Task: estimate the ωB97M-V/SMD//B3LYP-D4 result for the aqueous oxidation of the Ge-Ge bond of GeH3-GeH3 (a cluster model of germanium) by H2O2 with HF (3 further explicit waters, etchant at 1 mol/L, its parts already together, one-step oxidation) (remark: this method missed its lab check; the change with temperature is unreliable; B3LYP-D4 and ωB97M-V disagree, so the saddle may be misplaced; probably too high, as this functional overestimates saddles with a long O-O bond; ωB97M-V's barriers for Ge and SiGe are far above those from measured etch rates).
Answer: ΔG‡(80 °C, largest rise from reactants or any earlier minimum) 179.1 kJ/mol and log10 k (Eyring, per bond, k in s⁻¹, 80 °C, 1 M preassociated etchant) -13.6